Calculated properties

According to DFT-PBEsol, NiCo2As2Cl2 (Cm) (+0.75% shear strain between [010] and [001]) has a density of states within about 0.4 eV of the Fermi energy of 0.526 states/eV per atom, an energy relative to the unstrained structure of 0.102 meV per atom and a shear stress component of 0.274 GPa. According to TPSS, Nb4CN3 (Pmm2) (+1.12% shear strain between [100] and [001]) has a density of states within about 0.4 eV of the Fermi energy of 0.316 states/eV per atom, an energy relative to the unstrained structure of 0.896 meV per atom and a shear stress component of 2.311 GPa. According to AM05, tetragonal Mg1 Si8 Ti11 (P4/m) has a density of states within about 0.4 eV of the Fermi energy of 0.740 states/eV per atom. At the DFT-PBEsol level, monoclinic Hf1 N1 Zr1 (Pm) (-1.5% biaxial strain in the (001) plane) shows a density of states within about 0.4 eV of the Fermi energy of 0.479 states/eV per atom, an energy relative to the unstrained structure of 4.506 meV per atom and a mean in-plane normal stress in the tension-positive convention of -2.274 GPa. According to DFT (LDA), hexagonal Cd2 Ti1 (P6₃/mmc) has a density of states within about 0.4 eV of the Fermi energy of 0.941 states/eV per atom, a spin polarization near the Fermi level of -11.62 % and a max. atomic spin moment m_s of 0.943 μ_B. According to DFT-PBE, hexagonal As5 P1 V6 (P6̄2m) (at 1.5 GPa) has a density of states within about 0.4 eV of the Fermi energy of 0.685 states/eV per atom. Measurements on As1 Fe1 Mn1 (P4/nmm) find an ordered moment of 3.6 μB (for Mn, neutron diffraction). According to DFT-PBE, tetragonal As1 Fe1 Mn1 (P4/nmm) has a density of states within about 0.4 eV of the Fermi energy of 0.754 states/eV per atom and a max. atomic spin moment m_s of 3.264 μ_B. According to DFT-PBE, TaNBr (P-3m1) (+3% biaxial strain in the (0001) plane) has a density of states within about 0.4 eV of the Fermi energy of 0.538 states/eV per atom. According to DFT-PBEsol, W4GeSi7 (Pm) (+1.6% biaxial strain in the (001) plane) has a density of states within about 0.4 eV of the Fermi energy of 0.163 states/eV per atom. At the PW91 level, monoclinic ordered Pt₂Ge₀.₂₅Si₀.₇₅ (Pm) (on the lattice of Ni8GeSi3) shows a density of states within about 0.4 eV of the Fermi energy of 0.273 states/eV per atom. At the DFT-PBEsol level, MnPdF4 (Cmmm) (spins alternating (110) planes) shows a density of states within about 0.4 eV of the Fermi energy of 0.687 states/eV per atom, a max. atomic spin moment m_s of 3.308 μ_B and an energy difference ΔE with respect to the ferromagnetically initialised state of 315.9 meV per Mn atom. According to DFT (LDA), GaSi11 (Cm) (remark: doubtful) has a density of states within about 0.4 eV of the Fermi energy of 0.306 states/eV per atom. According to DFT-r2SCAN, Fe6Co5Ni (Cmmm) has a density of states within about 0.4 eV of the Fermi energy of 0.617 states/eV per atom, a spin polarization near the Fermi level of -56.84 % and a max. atomic spin moment m_s of 3.093 μ_B. At the LAK level, Nb6C5 (C2/m) (on the lattice of Mo6C5) shows a density of states within about 0.4 eV of the Fermi energy of 0.311 states/eV per atom. According to DFT-PBE, monoclinic C5 W6 (C2/m) has a density of states within about 0.4 eV of the Fermi energy of 0.346 states/eV per atom. According to DFT-PBEsol, WMoC (Pnc2) (+2% uniaxial strain along [100]) has a density of states within about 0.4 eV of the Fermi energy of 0.516 states/eV per atom, an energy relative to the unstrained structure of 5.877 meV per atom and a σ (uniaxial, tension positive) of 7.886 GPa.